Calculated properties

the gas-phase dissociative electron attachment e⁻ + NiCl2(cod) → NiCl(cod)⁻ (rearranged) + Cl (cod: 1,5-cyclooctadiene) was studied in ωB97M-V//ωB97X-D3(BJ) (remark: not checked against measurements; the double hybrid and the other functionals disagree), where its thermochemical threshold Eth(0 K) equals 2.16 eV. the gas-phase dissociative ionization e⁻ + WCp(CO)(NO) → WCp(NO) + CO⁺ + 2 e⁻ was studied in r2SCAN-D4//ωB97X-D3(BJ) (remark: not checked against measurements; the double hybrid and the other functionals disagree; a ground state's spin is unsure), where its thermochemical threshold Eth(0 K) equals 16.53 eV. Within ωB97M-V//ωB97X-D3(BJ), the gas-phase dissociative electron attachment e⁻ + SiMe3(OH) → SiMe2(OH)⁻ + CH3 (remark: not checked against measurements) is found to have a thermochemical threshold Eth(0 K) of 3.05 eV. Within r2SCAN-D4//ωB97X-D3(BJ), the gas-phase dissociative ionization e⁻ + InMe2(CH2SiMe3) → InMe(CH2SiMe3) + CH3⁺ + 2 e⁻ (remark: not checked against measurements) is found to have a thermochemical threshold Eth(0 K) of 12.56 eV. the gas-phase dissociative electron attachment e⁻ + WO2F → WOF + O⁻ was studied in CCSD(T)//ωB97X-D3(BJ) (remark: not checked against measurements; some of this molecule's thresholds have a large triples correction), where its thermochemical threshold Eth(0 K) equals 5.74 eV. Within ωB97M-V//ωB97X-D3(BJ), neutral loss of NH2 on electron ionization of gaseous La(NH2)2 (products: La(NH2)⁺ + NH2 + 2 e⁻) (remark: not checked against measurements) is found to have a thermochemical threshold Eth(0 K) of 9.07 eV. the gas-phase dissociative electron attachment e⁻ + TeMe → Te + CH3⁻ was studied in PBE0-D3(BJ)//ωB97X-D3(BJ) (remark: not checked against measurements), where its thermochemical threshold Eth(0 K) equals 2.37 eV. the production of SiH3⁻ plus Ti(SiH3)3 by dissociative attachment of a free electron to vapor-phase Ti(SiH3)4 was studied in r2SCAN-D4//ωB97X-D3(BJ) (remark: not checked against measurements), where its thermochemical threshold Eth(0 K) equals 0.50 eV. Within B2GP-PLYP-D3(BJ)//ωB97X-D3(BJ), the gas-phase dissociative ionization e⁻ + P(NMe2)2 → P(NMe2)⁺ + NMe2 + 2 e⁻ (remark: not checked against measurements) is found to have a thermochemical threshold Eth(0 K) of 9.53 eV. Within PBE0-D3(BJ)//ωB97X-D3(BJ), the gas-phase DEA pathway of BH2(NH3) with BH2⁻ as the ionic fragment and NH3 as the neutral fragment (remark: not checked against measurements; a ground state's spin is unsure) is found to have a thermochemical threshold Eth(0 K) of 1.04 eV. Within B2GP-PLYP-D3(BJ)//ωB97X-D3(BJ), the gas-phase ion-pair formation e⁻ + FeI2(CO)4 → FeI2(CO)3⁻ + CO⁺ + e⁻ (remark: not checked against measurements) is found to have a thermochemical threshold Eth(0 K) of 11.43 eV. Ir⁻ formation via the gas-phase ion-pair process Ir(PH3) + e → Ir⁻ + PH3⁺ + e was studied in r2SCAN-D4//ωB97X-D3(BJ) (remark: not checked against measurements), where its thermochemical threshold Eth(0 K) equals 10.37 eV. Within B2GP-PLYP-D3(BJ)//ωB97X-D3(BJ), the gas-phase dissociative ionization e⁻ + InMe(iPr) → In(iPr) + CH3⁺ + 2 e⁻ (remark: not checked against measurements) is found to have a thermochemical threshold Eth(0 K) of 10.82 eV. the gas-phase dissociative ionization e⁻ + AuCl → Au⁺ + Cl + 2 e⁻ was studied in B2GP-PLYP-D3(BJ)//ωB97X-D3(BJ) (remark: not checked against measurements), where its thermochemical threshold Eth(0 K) equals 12.07 eV. dissociative electron attachment to gas-phase CHFClI yielding H⁻ and CFClI was studied in CCSD(T)//ωB97X-D3(BJ) (remark: not checked against measurements), where its thermochemical threshold Eth(0 K) equals 3.34 eV. the gas-phase dissociative electron attachment e⁻ + C2F5I → C2F5 + I⁻ (parent molecule: pentafluoroiodoethane) was studied in r2SCAN-D4//ωB97X-D3(BJ) (remark: not checked against measurements), where its thermochemical threshold Eth(0 K) equals -0.89 eV. Within r2SCAN-D4//ωB97X-D3(BJ), the gas-phase dissociative ionization e⁻ + TiCl(OMe)2 → TiCl(OMe) + OCH3⁺ (rearranged) + 2 e⁻ (remark: not checked against measurements) is found to have a thermochemical threshold Eth(0 K) of 12.00 eV. the gas-phase dissociative electron attachment e⁻ + TaF4(OtBu) → TaF4 + OtBu⁻ was studied in PBE0-D3(BJ)//ωB97X-D3(BJ) (remark: not checked against measurements), where its thermochemical threshold Eth(0 K) equals 3.01 eV. the gas-phase dissociative electron attachment e⁻ + Ir(C5Me5) → Ir⁻ + C5Me5 was studied in B2GP-PLYP-D3(BJ)//ωB97X-D3(BJ) (remark: not checked against measurements; a ground state's spin is unsure), where its thermochemical threshold Eth(0 K) equals 1.87 eV. Within CCSD(T)//ωB97X-D3(BJ), the gas-phase ion-pair dissociation e⁻ + SiHClI → SiHI⁺ + Cl⁻ + e⁻ (remark: not checked against measurements) is found to have a thermochemical threshold Eth(0 K) of 8.50 eV. Within PBE0-D3(BJ)//ωB97X-D3(BJ), the gas-phase dissociative ionization e⁻ + InMeF2 → InF2 + CH3⁺ + 2 e⁻ (remark: not checked against measurements) is found to have a thermochemical threshold Eth(0 K) of 12.61 eV. Within B2GP-PLYP-D3(BJ)//ωB97X-D3(BJ), the gas-phase dissociative ionization e⁻ + (SiMe2OMe)2O → CH3Si(O)(CH3)OCH3⁺ (rearranged) + SiMe2(OMe) + 2 e⁻ (parent molecule: 1,3-dimethoxytetramethyldisiloxane) (remark: not checked against measurements) is found to have a thermochemical threshold Eth(0 K) of 11.99 eV. Within PBE0-D3(BJ)//ωB97X-D3(BJ), dissociative electron ionisation of isolated Rh(NH2)(OAc)2 (products: Rh(OAc)2, NH2⁺, 2 e⁻) (remark: not checked against measurements) is found to have a thermochemical threshold Eth(0 K) of 12.91 eV. the gas-phase dissociative ionization e⁻ + AlCl3(thf) → AlCl3 + THF⁺ + 2 e⁻ (thf: tetrahydrofuran) was studied in ωB97M-V//ωB97X-D3(BJ) (remark: not checked against measurements), where its thermochemical threshold Eth(0 K) equals 10.83 eV. Within ωB97M-V//ωB97X-D3(BJ), the ionizing collision of an electron with a free FeOCl molecule producing FeO + Cl⁺ + 2e (remark: not checked against measurements; a ground state's spin is unsure) is found to have a thermochemical threshold Eth(0 K) of 16.94 eV. Within ωB97M-V//ωB97X-D3(BJ), the gas-phase ion-pair formation e⁻ + InMe(Me-amd) → In(Me-amd)⁺ + CH3⁻ + e⁻ (Me-amd: N,N'-dimethylacetamidinato) (remark: not checked against measurements) is found to have a thermochemical threshold Eth(0 K) of 7.89 eV. the gas-phase ion-pair dissociation e⁻ + SiH(NiPr2) → Si(NiPr2)⁺ + H⁻ + e⁻ was studied in ωB97M-V//ωB97X-D3(BJ) (remark: not checked against measurements), where its thermochemical threshold Eth(0 K) equals 8.17 eV. the gas-phase dissociative ionization e⁻ + GeMeF → GeF⁺ + CH3 + 2 e⁻ was studied in B2GP-PLYP-D3(BJ)//ωB97X-D3(BJ) (remark: not checked against measurements), where its thermochemical threshold Eth(0 K) equals 10.21 eV. Within r2SCAN-D4//ωB97X-D3(BJ), the gas-phase dissociative electron attachment e⁻ + Ir(EtCp)(C2H4)2 → Ir(C2H4)2 + EtCp⁻ (remark: not checked against measurements) is found to have a thermochemical threshold Eth(0 K) of 2.02 eV. the gas-phase ion-pair dissociation e⁻ + GeHBr → GeH⁺ + Br⁻ + e⁻ was studied in B2GP-PLYP-D3(BJ)//ωB97X-D3(BJ) (remark: not checked against measurements), where its thermochemical threshold Eth(0 K) equals 7.95 eV. Within r2SCAN-D4//ωB97X-D3(BJ), the gas-phase dissociative ionization e⁻ + TMDSO → CH3SiHOSiH(CH3)2 + CH3⁺ + 2 e⁻ (parent molecule: 1,1,3,3-tetramethyldisiloxane) (remark: not checked against measurements) is found to have a thermochemical threshold Eth(0 K) of 13.80 eV. the production of O2⁻ plus CF3 by dissociative attachment of a free electron to vapor-phase CF3OO (parent molecule: trifluoromethylperoxyl radical) was studied in PBE0-D3(BJ)//ωB97X-D3(BJ) (remark: not checked against measurements), where its thermochemical threshold Eth(0 K) equals 1.25 eV.